First-principles data

Ba<sub>5</sub>Ru<sub>2</sub>O<sub>9</sub>I<sub>2</sub>(0001) surface in R-3m by r²SCAN+rVV10 → adsorption energy of H2O by the try's functional -0.54 eV
lanthanum vanadate in Cmce, Si substituting for vanadium (Si<sub>V</sub>) by r²SCAN, against HSE06's band edges → defect's acceptor level, above the valence-band top 1.66 eV, defect's deepest level, from the nearer band edge 1.66 eV
thorium titanate in P-31m by HSE06 → net moment 0.00 μB per atom
Sb<sub>2</sub>Si<sub>2</sub>As<sub>8</sub>Te<sub>3</sub>Se<sub>3</sub> in P1 by r²SCAN+rVV10 → volume 29.0 Å³ per atom